Computed values

At the r2SCAN meta-GGA level, Cs3PdF6 (space group P4/mnc) shows a NN Pd–F separation of 1.96 Å and a NN Cs–F separation of 2.86 Å.